Computed values

Crystal & Symmetry & System & Method & Result \\
\hline
SrCd$_{2}$O$_{3}$ & Immm & - & HSE06 & theoretical electronic band gap 1.99 eV \\
CaFe4As12 & Im-3 & no spin & r2SCAN & E$_{form}$ -0.23 eV per atom \\
CrNbO5 & P-1 & - & r²SCAN+U+rVV10 & total magnetic moment per atom 0.00 μB/atom \\
Tl$_{3}$In$_{2}$O$_{5}$(OH)$_{5}$ & Pm & - & DD-r²SCANH with spin-orbit coupling & theoretical electronic band gap 2.31 eV \\
FeCoAl4 & P4/mmm & - & r2SCAN & mean atomic volume 12.7 Å^3/atom \\
GeSi$_{2}$N$_{4}$ & R$\bar{3}$ & - & r²SCAN+rVV10 & mean atomic volume 11.0 Å^3/atom \\
La$_{2}$Co$_{3}$ & Cmce & - & r2SCAN & shear elastic modulus 15 GPa; E 41 GPa \\
InAl$_{2}$BS$_{6}$ & P3$_{1}$ & - & r2SCAN & E$_{form}$ -0.90 eV per atom \\
CoNiB & Ima2 & (011) surface & r2SCAN & surface energy 2.61 J m-2 \\
Be5SiB2C & I-4m2 & (116) surface & r2SCAN & surface energy 1.86 J m-2 \\
MgSc$_{2}$MoO$_{6}$ & R3 & - & r2SCAN & shear elastic modulus 82 GPa; E 214 GPa \\
MgRu$_{2}$O$_{6}$ & P4$_{2}$/mnm & (100) surface & r2SCAN & surface energy 1.25 J m-2 \\